## S2SeTe2Zn5(11-20) surface (R3m, #160), t_film = 8.1 Å
DFT (LDA) results
EA: 3.8 eV

## chalcopyrite AgGaS2(1 1 0) surface, t_film = 4.0 Å
PET-OMAD-S (machine-learned potential) results
surface formation energy: 0.4 J/m2

## Al2Cr, (001)-oriented slab, ~12 Å thick, outermost Al replaced by In
DFT-PBEsol results
total magnetic moment per atom: 0.8 μ_B/atom

## BaNb4O6 (P4/mmm), Pb substituting for Nb (5-fold site), 25% Pb
DFT-r2SCAN results
mean density of states in a window of roughly ±0.4 eV centred on EF: 0.134 states/eV per atom

## C2La2N4O (C2/c, #15)
MS0 results
computed largest gap near EF: 3.754 eV
computed E_LUMO − E_HOMO: 3.754 eV

## F3La (P-3c1, #165), chlorine incorporated on the fluorine sublattice (Cl_F) (next to 6 F and 3 La), 1/54 substitution
DFT-r2SCAN results
substitution energy E_sub: 3.1 eV

## P6Sc5Zr (C2/m, #12), neutral phosphorus-site vacancy (V_P) (site 2 of 2), 36-atom host supercell
DFT-r2SCAN results
average outward breathing displacement of the defect's nearest neighbours: 0.081 angstrom
maximum change in position of a host atom: 0.105 angstrom

## Hf5N4(0 0 1) surface (I4/m, #87), t_film = 9.1 Å
DFT-HSE06 results
WF: 2.8 eV

## Cu4NiPd, (110)-oriented slab, ~9 Å thick, outermost Cu replaced by Au
DFT-HSE06 results
computed band gap: 0.0 eV

## CaIn2Ni2(1 0 0) surface (I4/mmm, #139), t_film = 6.5 Å
DFT-r2SCAN results
WF: 4.1 eV

## N5TiZr4(1 1 0) surface (I4/m, #87), t_film = 10.0 Å
r²SCAN+SOC results
remark: doubtful: it includes the strain energy of another functional's geometry
surface formation energy: 2.3 J/m2

## fcc Ag, lutetium at a substitutional site (Lu_Ag), 1/27 substitution
DFT-r2SCAN results
unit-cell parameter a: 4.127 angstrom
average distance from the dopant site to its 12 nearest neighbors: 2.945 angstrom
per-atom volume change ΔV/V0: 1.791 %

## Al2Te5 (Cmc21, #36)
rev-vdW-DF2 results
volume: 32 Å^3/atom

## Ge5Si11 (Cm), neutral Ge vacancy (site 2 of 5), 32-atom cell
DFT-r2SCAN results
computed E_LUMO − E_HOMO: 0.000 eV

## W2Te5Se (P1)
rVV10 results
computed band gap: 0.0 eV

## N2SbU2(1 0 0) surface (I4/mmm, #139), t_film = 7.6 Å
DFT-PBEsol results
average nearest-neighbor distance: 2.331 angstrom
vertical distance between the film's topmost and bottommost nuclei: 5.492 angstrom
minimum nearest-neighbour distance: 2.185 angstrom